Ba2AgSbO6 (space group #87)
functional: N12
V/N: 14.4 Å³ per atom

Mg6HgO7 (space group #166)
functional: r2SCAN
remark: doubtful: two programs disagree under PBEsol
hole conductivity effective mass (directional harmonic mean): 1.248 mₑ

Zn2Cl3Br (space group #25)
functional: MGGAC
electron effective mass m*: 0.40 mₑ

Pt6CdAg3 (space group Pm), +2.25% biaxial strain in the (010) plane
functional: r2SCAN
distance from Cd to its farthest first-shell neighbor: 2.946 Å
ε_⊥ (normal to the (010) plane): -1.706 %